Calculated properties

Calculations on a neutral tungsten-on-niobium antisite defect (WNb) in Nb3W (R-3m) (32-atom cell) with HSE03 yield a D(E) averaged from about 0.4 eV below to about 0.4 eV above EF of 0.967 states/eV per atom.
Calculations on phosphorus incorporated on the selenium sublattice (PSe) (site 3 of 4) in AsSe2 (C2/m) (1 in 24) with r²SCAN+D3(BJ) yield an a-axis length of 15.70 angstrom, a unit-cell parameter b of 3.834 angstrom, a lattice constant c of 12.01 angstrom, a mean dopant–nearest-neighbour distance of 2.239 angstrom and a lattice volume change on a per-atom basis of -0.442 %.
Calculations on the (100) surface plane of ordered Mg0.5Hg0.5S (Pna2_1) (10.6 Å film) with HSE06 yield a mean nearest-neighbour (NN) spacing of 2.417 angstrom, a film thickness measured between the outermost atomic centers of 8.766 angstrom and a shortest interatomic distance of 2.341 angstrom.
With r²SCAN, we obtain for a neutral native magnesium interstitial (Mg_i) in Mg4As3 (I-43d) (56-atom cell) a D(E) averaged from about 0.4 eV below to about 0.4 eV above EF of 0.282 states/eV per atom.
With r²SCAN+D4, we obtain for a neutral sulfur vacancy defect (VS) (site 2 of 2) in ordered K0.5Na0.5LiS (P4mm) (24-atom cell, from the pure elements) an energy of formation of 5.30 eV.
With vdW-DF-cx, we obtain for the (11-20) surface plane of Sr2RhGa (R3m) (10.7 Å film) an electron work function of 2.06 eV.
With r²SCAN+rVV10, we obtain for CaPdSn (P31m) a D(E) averaged from about 0.4 eV below to about 0.4 eV above EF of 0.438 states/eV per atom.
Calculations on lithium incorporated on the zinc sublattice (Li_Zn) (4-fold site) in Zn2VO4 (Imma) (1 in 8) with r²SCAN yield an a-axis length of 5.899 angstrom, a unit-cell parameter b of 5.870 angstrom, a lattice constant c of 8.469 angstrom, a ⟨d⟩ from the doped site to its 4 NNs of 1.980 angstrom and a lattice volume change on a per-atom basis of -0.803 %.